Computed values

When the recoil ejection of HfCl from the surface of m-HfO₂(1̄11) (bare, then O exchanged for 2 Cl, 3.1/nm²) (25.31 eV recoil along the outward surface normal applied to HfCl as a unit, bridging ligands included, 4 Hf-O, 1 Hf-Cl and 1 Cl-Hf surface bonds, Hf 2.33 Å beneath the topmost atom, 1.31 nm² supercell, T = 0 K, single MD trajectory, fragment taken as the kicked atoms with any ligands carried along, less any that detached) is calculated with r²SCAN molecular dynamics, the F_restore on the departing fragment, t = 101.2 fs is 6.06 eV/Å, the F_restore on the departing fragment, t = 127.43 fs is 0.09 eV/Å, the F_restore on the departing fragment, t = 155.63 fs is 3.32 eV/Å, the F_restore on the departing fragment, t = 195.96 fs is 1.58 eV/Å, the F_restore on the departing fragment, t = 235.58 fs is -0.81 eV/Å and the F_restore on the departing fragment, t = 284.21 fs is -0.55 eV/Å.
We ran r²SCAN-D4//ωB97X-D3(BJ) on the gas-phase dissociative electron attachment e⁻ + CoCp(chd) → Co(chd)⁻ + Cp (chd: 1,3-cyclohexadiene) (remark: not checked against measurements; the double hybrid and the other functionals disagree; a ground state's spin is unsure) and found that its thermochemical threshold at 0 K is 4.01 eV.
We ran rev-vdW-DF2 on the band of the bend of OH bonded to Si (mixed with the twist of CH2 bonded to C and N; the highest in wavenumber of 3 such; one mode per cell) at the reacting site after the step O-H* + SiMe3(NC4H8) → O-SiMe2(NC4H8)* + CH4 on amorphous SiO2 with 4.1 OH per nm² (1.5 nm² cell) (remark: not checked against measurements; one small patch, and a learned potential made the glass; the product may have lower forms) and found that its IR band intensity per simulation cell (electric field along the surface normal) is 24 km/mol.
When near-interface O vacancy in GeO₂/Ge(001) (within a-GeO₂, 0.4 Å beyond interface 1, first shell of 2 Ge) is calculated with HISS (remark: one site in one model; one charge is only metastable; not converged with the cell's size; the same calculation in HSE06 missed its lab check), the ε(+2/+1) − E_VBM, Ge is -0.08 eV and the ε(+2/0) − E_VBM, Ge is -0.14 eV.
When Mg-doped Ir Σ5 (310)[001] symmetric tilt grain boundary (fcc) (one segregated atom for every 0.94 nm² of boundary) is calculated with PBEsol (remark: the same calculation in r2SCAN missed its lab check), the minimum segregation energy over all sites, relative to a substitutional site in bulk Ir (negative if bound) is -0.71 eV.
When a complex of an Ag atom occupying a Zn lattice site and a Ga atom occupying a Zn lattice site in wurtzite zinc oxide (P6₃mc) (charge +1, spin 1/2, about C1 symmetry, nucleus: O with 3 Zn at 1.93 to 1.99 Å and 1 Ag at 2.08 Å, 2.08 Å from the atom with the most spin) is calculated with r²SCAN on HSE06 geometries (remark: in a test radical the isotropic part was over 25% off the all-electron value), the isotropic ¹⁷O HFCC is -25.4 MHz and the ¹⁷O dipolar hyperfine coupling T (A∥ = a_iso + 2T) is -23.5 MHz.
We ran TASK on an O vacancy near the interface of HfO2 on GaAs(110) (0.8 Å into the amorphous HfO2 from interface 1, the upper (110) face of GaAs against HfO2, at a site bonded to 1 Ga + 2 Hf) (remark: one site in one model; a metastable level in HSE06; the glass itself may hold the carrier; not converged with the cell's size; the same calculation in HSE06 missed its lab check) and found that its -1/-2 trap level above the GaAs valence band edge is 1.09 eV.
When the band of the wag of SiH2 bonded to Ge and Si (one mode per cell) at the reacting site after the step Si2H6(g) → Si2H5* + H* (at two bonded surface atoms (bare Si and bare Ge)) on Si(110) slab with H atoms on the remaining surface sites (lateral cell size 1.3 nm²) is calculated with r²SCAN+rVV10 (remark: the product may have lower forms), the harm. freq. is 723 cm^-1 and the vibrational wavenumber in the harmonic approximation with hydrogen exchanged for deuterium is 548 cm^-1.
We ran r2SCAN on an In atom (with a share of the trapped electrons; neighbours O at 2.16, 2.20, 2.21 and 2.39 Å; nearest metal Zn at 2.83 Å; 1.82 Å from the defect) at an O vacancy with one H 2.4 Å away (charge -1; as H on metal; the missing O was bonded to 2 In and 2 Zn; the metals nearest to the vacant site are In at 1.8 Å, Zn at 2.2 Å, In at 2.4 Å, Zn at 2.4 Å and Zn at 3.5 Å) in amorphous indium zinc oxide with an atomic In:Zn ratio of 1:2 (remark: such values missed their lab check, which had only other elements; a learned potential made the glass; it may ionize in a larger cell; metals trap two of the electrons, and in HSE06 such forms are almost never as stable as charge +1) and found that its QCC C_Q for In-115 is 254 MHz and its asymmetry ηQ of the quadrupole coupling tensor is 0.32.
When the transition state of the gas-phase ligand exchange CrO2Cl2 + Al(N(CH3)2)3 → CrO2(N(CH3)2)Cl + Al(N(CH3)2)2Cl (along the singlet reaction coordinate) is calculated with ωB97X-D3(BJ), the magnitude of the imaginary vibrational frequency is 46 cm^-1 and the Hirshfeld charge of the first reactant fragment is 0.09 e.
We ran HSE06 on F on O's site in amorphous In-Ga-Zn oxide (In:Ga:Zn = 1:3:6) (mean over sites) (remark: a learned potential made the glass; not checked against measurements; a lower hop is often missed; one hop doesn't show how mobile it is) and found that its minimum hopping barrier Eb of F in charge state +1 is 1.37 eV.
When a complex of an Al atom occupying an In lattice site and a Zn atom occupying an In lattice site in bixbyite indium oxide (Ia3̄) (charge 0, spin 1/2, on the In site with 6 O at a mean 2.18 Å and the In site with 6 O at a mean 2.19 Å, about C1 symmetry, nucleus: O with 1 Al at 1.99 Å and 2 In at 2.24 to 2.35 Å, with the most spin) is calculated with HSE06 (remark: a lower, rearranged state exists), the isotropic ¹⁷O HFCC is -49.1 MHz, the ¹⁷O dipolar hyperfine coupling T (A∥ = a_iso + 2T) is -121 MHz, the eQV_zz/h at the ¹⁷O nucleus is -13.0 MHz, the asymmetry of the EFG tensor is 0.13, the atomic spin population (Voronoi partitioning) is 0.809 electrons and the s-projected spin magnetization within the atom's PAW sphere is 0.012 electrons.